Calculated properties

At the HSE06 hybrid DFT level, the neutral Mn self-interstitial (Mn_i) in K3MnH5 (I4/mcm, tetragonal) (supercell of 36 atoms) (remark: not the ground state) shows a calculated HOMO-LUMO gap of 0.975 eV, a M_tot per cell of 21 μB and a largest local spin magnetic moment μ_spin of 3.755 μB.